When an N atom (in C9H24HfN3; bonded to 2 C and Hf; one of 2 alike) of the adsorbed product of the step O-H* + Hf(NEtMe)4 → O-Hf(NEtMe)3* + HNEtMe on hydroxyl-covered monoclinic HfO2(001) with a bridging OH density of 7.6 × 10¹⁴ cm⁻² (θ = 0.95 nm⁻²) is calculated with HSE06 ΔSCF on r²SCAN+rVV10 geometries (remark: its lab check passed, but had no case like this; the product may have lower forms), the N 1s core ionization energy (relative to the vacuum level of the surface with no adsorbate, calibrated using one experimental peak) is 402.37 eV.